We ran PBEsol on Pb<sub>4</sub>Sn<sub>4</sub>Se<sub>2</sub>Te<sub>3</sub>S<sub>3</sub> (C2/m, No. 12) (remark: doubtful: the cell and its end members may not have kept one structure) and found that its excess enthalpy over a mechanical mixture of Cmmm Pb<sub>2</sub>Sn<sub>2</sub>SeTe<sub>3</sub> and Cmmm Pb<sub>2</sub>Sn<sub>2</sub>SeS<sub>3</sub> is 19.66 meV atom⁻¹.